First-principles data

At the HSE03+SOC level, Sc3HfAg4 (space group P4/mmm) shows a density of states within about 0.2 eV of the Fermi level of 0.738 states/eV per atom.

According to DFT (LDA), Sc4RuCo (space group I422) (at 4 GPa) has a density of states within about 0.2 eV of the Fermi level of 1.019 states/eV per atom.